Computed values

When Au4 Pt1 Sc5(110) (P4/mmm) (slab thickness = 9.4 Å) is calculated with vdW-DF-cx, the workfunction is 3.03 eV.
When V_Cu^{0} (4-fold site) in Cu4 Ga1 P10 (R3m) (30 atoms per supercell, pure elements as reference) is calculated with MS-PBEl (remark: doubtful: it includes the strain energy of another functional's geometry), the ΔE_f is 1.88 eV.
When Hf1 Si3 Ta4(101) (I4/mcm) (slab thickness = 4.5 Å) is calculated with r2SCAN, the specific surface energy is 2.09 J m⁻².
When Mg_In (site 2 of 4) in Ga3 In4 P3 Sb4 (P1) (on 1 of 8 sublattice sites) is calculated with PET-MAD-S 1.6 (machine-learned potential), the substitutional energy is 0.01 eV.